crystal	symmetry	theory	remark	absolute difference in energy between parallel spins and the best other order by the RPA [meV per magnetic atom]
Fe$_9$O$_{10}$	P-1, No. 2	derived from the RPA on the spins' coupling (on r2SCAN+U's orbitals)	-	39
FeAs$_2$O$_6$	P-31m, No. 162	derived from the RPA on the spins' coupling (on r2SCAN+U's orbitals)	too small to rank the orders	3
alpha-MnF$_4$	-	derived from the RPA on the spins' coupling (on r2SCAN+U's orbitals)	too small to rank the orders	4.6
MnBaF$_6$	R-3m, No. 166	derived from the RPA on the spins' coupling (on r2SCAN+U's orbitals)	too small to rank the orders	0.3
WNiO$_4$	P2/c, No. 13	derived from the RPA on the spins' coupling (on r2SCAN+U's orbitals)	-	7.3